When SnS (space group Pnma, #62) (+1.5% equibiaxial strain in (100)) is calculated with PBEsol, the strain energy is 2.743 meV/atom and the avg. in-plane stress (+ = tension) is 1.244 GPa. We ran PBE on ordered W0.5Mo0.5O3 (space group P4mm, #99) (-2% equibiaxial strain in (001)) and found that its strain energy is 12.86 meV/atom and its avg. in-plane stress (+ = tension) is -6.658 GPa. When RuHfSr2O6 (space group C2/m, #12) (+4.5% equibiaxial strain in (001)) is calculated with MACE-MPA-0 (machine-learned potential), the strain energy is 37.73 meV/atom and the avg. in-plane stress (+ = tension) is 10.01 GPa. We ran PET-MAD-S 1.6 (machine-learned potential) on ordered GaP0.5Sb0.5 (space group P-4m2, #115) (+1% equibiaxial strain in (001)) and found that its strain energy is 1.500 meV/atom and its avg. in-plane stress (+ = tension) is 0.976 GPa. We ran Vashishta (force field) on high quartz (SiO2) (+0.8% equibiaxial strain in (0001)) and found that its strain energy is 0.436 meV/atom and its avg. in-plane stress (+ = tension) is 0.621 GPa. When ordered HgS0.2Se0.8 (space group R3m, #160) (+2% strain along [0001], no Poisson relaxation) is calculated with PBE, the strain energy is 2.723 meV/atom and the σ_uniaxial (tensile > 0) is 1.422 GPa. When ordered AgInS0.5Se1.5 (space group C2, #5) (under uniaxial strain of -1.5% in the [100] direction) is calculated with PBE, the strain energy is 0.603 meV/atom and the σ_uniaxial (tensile > 0) is -0.433 GPa. When ordered Ge0.5Si0.5O2 (space group C2, #5) (under uniaxial strain of +4.5% in the [001] direction) is calculated with rigid-ion Morse (force field) (remark: doubtful), the strain energy is 5.714 meV/atom and the σ_uniaxial (tensile > 0) is 2.603 GPa. When cuprite (Cu2O) ([001]–[110] shear strain: +6.75%) is calculated with rigid-ion Morse (force field), the strain energy is 3.769 meV/atom and the tangential stress is 1.435 GPa. When C49 ZrSi2 (-0.5% equibiaxial strain in (001)) is calculated with SevenNet-l3i5 (machine-learned potential), the strain energy is 0.546 meV/atom and the avg. in-plane stress (+ = tension) is -1.033 GPa. We ran SevenNet-0 (machine-learned potential) on Ba2MnReSb4 (space group I-4m2) (-0.75% uniaxial strain along [110]) and found that its strain energy is 0.273 meV/atom and its σ_uniaxial (tensile > 0) is -0.393 GPa. When MoSSe (space group P-3m1, #164) (+4.5% strain along [0001], no Poisson relaxation) is calculated with GFN1-xTB (tight binding) (remark: doubtful: it relaxed to a cell whose proportions differ from the given one's by over 8%), the strain energy is 6.562 meV/atom and the σ_uniaxial (tensile > 0) is 2.081 GPa. When Sn8AuPd (space group C222, #21) (under uniaxial strain of +3% in the [010] direction) is calculated with MACE-MPA-0 (machine-learned potential), the strain energy is 2.897 meV/atom and the σ_uniaxial (tensile > 0) is 1.224 GPa. When CoAuIn2 (space group Cmmm) (+3% biaxial strain in the (100) plane) is calculated with PET-OMat-S (machine-learned potential), the strain energy is 11.94 meV/atom and the avg. in-plane stress (+ = tension) is 3.166 GPa. We ran MACE-MPA-0+D3(BJ) (machine-learned potential) on Bi2O2Se (space group I4/mmm) (+4.5% uniaxial strain along [001], other dimensions held) and found that its strain energy is 14.86 meV/atom and its σ_uniaxial (tensile > 0) is 5.389 GPa. When WTa (space group P2/m, #10) (+1% strain along [100], no Poisson relaxation) is calculated with EAM (force field), the strain energy is 2.076 meV/atom and the σ_uniaxial (tensile > 0) is 3.895 GPa. When TiHf2S3Se3 (space group P3m1, #156) (+2.4% equibiaxial strain in (0001)) is calculated with PBE+D3(BJ), the strain energy is 11.21 meV/atom and the avg. in-plane stress (+ = tension) is 3.410 GPa. We ran LDA on C (space group R-3m, #166) (-1.6% equibiaxial strain in (0001)) and found that its strain energy is 18.55 meV/atom and its avg. in-plane stress (+ = tension) is -21.83 GPa. We ran PET-OMat-S (machine-learned potential) on SnSi2C3 (space group Cm, #8) (+1.5% biaxial (001) strain at constant perpendicular cell length) and found that its strain energy is 7.451 meV/atom and its avg. in-plane stress (+ = tension) is 6.236 GPa. We ran SevenNet-0 (machine-learned potential) on KLiTa2O6 (space group C2) (-1% biaxial strain in the (010) plane) and found that its strain energy is 1.183 meV/atom and its avg. in-plane stress (+ = tension) is -1.365 GPa. When a 2D sheet of ordered W0.5Mo0.5S2 (+0.75% in-plane uniaxial strain perpendicular to the shortest lattice vector) is calculated with r2SCAN, the strain energy is 0.701 meV/atom and the uniaxial stress as force per unit width (positive for tension) is 1.017 N/m. We ran MACE-MPA-0 (machine-learned potential) on Ni2Pd3Co (space group Amm2, #38) (+1% equibiaxial strain in (001)) and found that its strain energy is 2.016 meV/atom and its avg. in-plane stress (+ = tension) is 2.378 GPa. When In4Cu (space group I4/mmm, #139) (+3% strain along [001], no Poisson relaxation) is calculated with PBE (remark: doubtful), the strain energy is 2.110 meV/atom. When CsCl-type AlRu (under uniaxial strain of -1.2% in the [110] direction) is calculated with PET-MAD-S 1.6 (machine-learned potential), the strain energy is 1.820 meV/atom and the σ_uniaxial (tensile > 0) is -3.595 GPa.